formula & symmetry & case & functional & result \\
\hline
rubidium sodium lead oxide (RbNaPbO3) & P2_1/m & (110) face & r2SCAN+rVV10 & surface energy per unit area 0.65 J/m2 \\
Ti2AsTe2 & R-3m & - & r2SCAN & ω_log (r2SCAN) 18.7 meV; electron–phonon coupling constant times mean square phonon energy in r2SCAN 153 meV² \\
ZrGeO4 & I4_1/a & - & r2SCAN & computed E_gap 4.54 eV \\
NaFeAlH6 & F-43m & - & HSE06 & computed Eg^dir 3.92 eV \\